DD-PBE0 on HSE06 geometries predicts that a pair made of a P atom occupying a Si lattice site and a Ti atom occupying a Si lattice site in 4H-silicon carbide [P6_3mc] (4H polytype, charge state 0, S = 1/2, both on quasi-cubic Si sites, approximately C1 symmetry) has a combined contribution of all carbon atoms to the net spin magnetisation of 0.10 electrons, a combined contribution of all phosphorus atoms to the net spin magnetisation of 0.02 electrons, a combined contribution of all silicon atoms to the net spin magnetisation of 0.13 electrons and a combined contribution of all titanium atoms to the net spin magnetisation of 0.76 electrons.
DFT-HSE06 gives a substitutional In atom in diamond (carbon) (defect charge +1, total spin 1, approximate point group C3v) a combined contribution of all carbon atoms to the net spin magnetisation of 1.85 electrons and a combined contribution of all indium atoms to the net spin magnetisation of 0.15 electrons.